First-principles data

* Si, Nb at an interstitial site, charge +1, spin 1, about C3v symmetry, nucleus: Si with 4 Si at 2.33 to 2.44 Å and 1 Nb at 2.49 Å, 2.49 Å from the atom with the most spin, mean of 3 alike: r²SCAN on HSE06 geometries (remark: sensitive to the k-mesh) net spin on the atom (in its Voronoi cell) 0.042 electrons